DFT results

When a surface Hf atom (bonded to 7 O; 1.6 Å below the adsorbate-free surface's top heavy atom) beside intact adsorbed GeCl4 on surface-hydroxylated m-HfO2(-111) (2.3 OH_t and 2.3 OH_br per nm²) (θ = 0.76 nm⁻²) is calculated with r2SCAN ΔSCF on r2SCAN+rVV10 geometries (remark: its lab check passed, but had no case like this; its calibration, in a metal, may not carry over; at best metastable, as a reacted form is lower; less sure for a transition metal in a compound), the core-level Hf 4f7/2 binding energy (from the vacuum level of the adsorbate-free surface, calibrated to one measured line) is 21.57 eV.